optB88-vdW gives NiCoMn2Y2Ge4 (space group C222) an electronic density of states near the Fermi level (within about 0.2 eV) of 0.864 states/eV per atom, a spin polarization near the Fermi level of -6.44 % and a maximum local spin moment of 2.794 μ_B.
SCAN+rVV10 predicts that PdNiRh4La2B2 (space group I4/mmm) (uniaxial [001] strain of -3%) has an electronic density of states near the Fermi level (within about 0.2 eV) of 0.131 states/eV per atom.
r2SCAN predicts that Zn4CoMn (space group P4/mmm) has an electronic density of states near the Fermi level (within about 0.2 eV) of 0.478 states/eV per atom, a spin polarization near the Fermi level of -41.60 % and a maximum local spin moment of 3.957 μ_B.
r2SCAN predicts that ZnNaCs2F6 (space group Fm-3m) (under 16 GPa) (remark: doubtful: the average over energy may be far from the value at the Fermi level itself, and can even change the other way) has an electronic density of states near the Fermi level (within about 0.2 eV) of 1.036 states/eV per atom.